Computed values

DFT-r2SCAN gives the (010) surface of In4GaAs4Sb in Cm (4.3 Å film) a conduction band minimum below the vacuum level of 3.52 eV.
r2SCAN+rVV10 predicts that neutral H_i in hexagonal HfTa3C2 in P63/mmc (48-atom simulation cell) has a density of states N(E) averaged over approximately E_F ± 0.4 eV of 0.509 states/eV per atom.
DFT-r2SCAN predicts that tetragonal Ti3Ru2Cu in P4/mmm has a density of states N(E) averaged over approximately E_F ± 0.2 eV of 0.678 states/eV per atom.
DFT-HSE06 gives neutral N_i in hexagonal Ag3Sn in P63/mmc (24-atom simulation cell) a density of states N(E) averaged over approximately E_F ± 0.4 eV of 0.243 states/eV per atom.
DFT-r2SCAN predicts that neutral Y_Pt in tetragonal YRhPt2 in P4/mmm (32-atom simulation cell) has a density of states N(E) averaged over approximately E_F ± 0.4 eV of 0.701 states/eV per atom.
DFT-HSE06 gives a (110)-oriented cubic MnPtCuAl surface in F-43m (thickness t = 8.5 Å) a theoretical electronic band gap of 0.00 eV.
HSEsol predicts that a (101)-oriented tetragonal CuSn4 surface in P4/nbm (thickness t = 4.3 Å) has a workfunction of 4.47 eV.
vdW-DF-cx gives Cr substituting for Ru (site 1 of 2) in PbSnRu2O6 in R3 (1 in 6) (remark: doubtful: the run may have ended in a false, metastable or unconverged electronic or spin state) a density of states N(E) averaged over approximately E_F ± 0.4 eV of 0.680 states/eV per atom, a spin polarisation of the electronic states near the Fermi level of -14.18 %, a net magnetic moment of the simulation cell (spin only) of 3.076 Bohr magnetons and a maximum atom-resolved spin moment of 0.598 Bohr magnetons.
r2SCAN+D3(BJ)-ATM predicts that Sn_Bi in triclinic SrBiNO5 in P1 (1-in-4 replacement) has a net magnetic moment of the simulation cell (spin only) of 1 Bohr magnetons and a maximum atom-resolved spin moment of 0.137 Bohr magnetons.
DFT-HSE06 predicts that a (100)-oriented orthorhombic Ag2SnSTe2 surface in Cmc21 (thickness t = 19.9 Å) has a theoretical electronic band gap of 0.92 eV.
DFT-r2SCAN gives Ca3Ag2Zn in P4/mmm an a-axis lattice constant of 3.667 Å, a lattice constant c of 11.10 Å, a crystal density of 4.466 g cm⁻³, an avg. NN distance r_NN of 3.177 Å and a separation of the closest pair of atoms of 3.164 Å.
PET-OMAD-S (machine-learned potential) gives Ga_Cd in chalcopyrite CdGeAs2 (1-in-8 replacement) a substitution energy E_sub of -0.08 eV.